{"compound": "luzonite Ga0.75Al0.25As", "system": "Ta at an interstitial site, an ordered alloy", "method": "DD-RSH-CAM", "remark": "a lower state may be missing; spin-orbit coupling matters here, and is left out; less sure for a partly filled d or f shell; this method missed its lab check", "transition level above valence band (+2/+1) [eV]": 0.95, "transition level below conduction band (+2/+1) [eV]": 0.94, "transition level above valence band (+1/0) [eV]": 1.33, "transition level below conduction band (+1/0) [eV]": 0.56, "transition level above valence band (0/-1) [eV]": 1.75, "transition level below conduction band (0/-1) [eV]": 0.14}
{"compound": "Co interstitial defect in hydrogenated amorphous silicon nitride with excess Si (SiN:H, 13 at.% H)", "system": "mean over cells' lowest sites", "method": "PBEsol on r²SCAN geometries", "remark": "not checked against measurements; the glass is a bond-switching model; this method may prefer other sites", "transition level above valence band (+1/-1) [eV]": 0.92}
{"compound": "rutile SnO2", "space_group": "P42/mnm", "system": "Co on Sn's site, in its lowest form at each charge", "method": "hybrid DFT (HSE06)", "remark": "not checked against measurements", "transition level above valence band (0/-1) [eV]": 1.11, "pressure coefficient of the transition level's height above the valence band (0/-1) [meV/GPa]": 42, "pressure coefficient of the transition level's depth below the conduction band (0/-1) [meV/GPa]": 13}
{"compound": "ordered ZnSe0.25S0.75", "space_group": "P-43m", "system": "Al at an interstitial site, an ordered alloy", "method": "DD-RSH-CAM", "remark": "a lower state may be missing; the guest may have taken a host atom's site; this method missed its lab check", "transition level above valence band (+1/-1) [eV]": 3.35, "transition level below conduction band (+1/-1) [eV]": 0.36}